Calculated properties

r2SCAN+rVV10 gives the removal of one surface atom as CBr4(g) on 7.5 Br/nm² adsorbed on the initially bare 4H-SiC (11-20) surface (periodic surface cell, 1.07 nm² in area) (remark: not checked against measurements; an upper bound) an E<sub>rem</sub>, lowest value among the sites found, any ligands sourced from the surface of 8.51 eV.
HSE06//r2SCAN+rVV10 predicts that the removal of one surface atom as GeF(g) on Ge(100)-(2×1):H,OH (one OH and one H per dimer, every OH on the same side of the row) after substituting F for 1.6 OH per nm² (periodic surface cell, 1.28 nm² in area) (remark: not checked against measurements; an upper bound) has an E<sub>rem</sub>, lowest value among the sites found, any ligands sourced from the surface of 4.75 eV.